DFT results

According to LDA (VWN), PbSiN2 (P-6m2) has a density of states N(E) averaged over approximately EF ± 0.2 eV of 0.608 states/eV per atom and a mean Fermi speed of 4.416 10⁵ m/s.
At the PW91 level, a sheet of cadmium iodide (+1% biaxial strain in its plane) shows a CBM depth below vacuum of 4.03 eV.
At the GGA-PBEsol level, a sheet of ordered Sn0.5Ge0.5Te (+2% biaxial strain in its plane) shows a calculated min. direct gap of 0.890 eV.
At the SevenNet-l3i5 (machine-learned potential) level, W2GeSiO8 (I-4) shows an incompressibility of 242 GPa.